Simulation summary

AlNb (P4/mmm) by DFT (r2SCAN) -> Nb 4d partial density of states at the Fermi level per eV per Nb atom 0.80, Al 3p partial density of states at the Fermi level per eV per Al atom 0.13
SiS2O8 (C2/m) by r2SCAN+rVV10 -> modulus of rigidity (G) 15.3 GPa, tensile modulus 38.9 GPa, ν 0.27, D_calc 2.82 g/cm³, incompressibility K 16.9 GPa, universal elastic anisotropy index 16
C14H13BrN2PdS (P-1) by r2SCAN+rVV10 -> conduction-band density-of-states effective mass 9.2 mₑ, 300 K effective density of conduction-band states N_C 7e+20 cm^-3, energy distance from the lowest conduction band to the next 0.07 eV, effective mass (holes) 6.7 mₑ, m_dh* 6.5 mₑ, N_v at 300 K 4.2e+20 cm^-3
GaCu2Ba (R-3m) by DFT (r2SCAN) -> maximum ρλ over the transport axes 53.0 ×10⁻¹⁶ Ω m²
Nb3CP (Cmcm) by DFT (r2SCAN) -> ⟨V_Bader⟩(Nb) 13.7 Å3, ⟨V_Bader⟩(C) 11.4 Å3, ⟨V_Bader⟩(P) 17.9 Å3
Mn8N (I4/mmm) by DFT (r2SCAN) -> mean atomic volume 14 Å³ per atom
Ir5Hf4Mg (P4/mmm) by DFT (r2SCAN) -> D(E_F) with spin-orbit interaction 0.51 per eV per atom, atomisation energy per atom including spin-orbit effects 6.69 eV/atom
C13H11NO3S (P-1) by hybrid DFT (HSE06) -> calculated band gap 4.5 eV